Simulation summary

orthorhombic magnesium thallium iron fluoride MgTl₂FeF₇ [Imma]
functional: PBE+U
V/N: 15.9 Å³/atom

monoclinic S1 Se2 Sn6 Te3 [C2/m]
functional: PET-OMAD-S (machine-learned potential)
V/N: 28.1 Å³/atom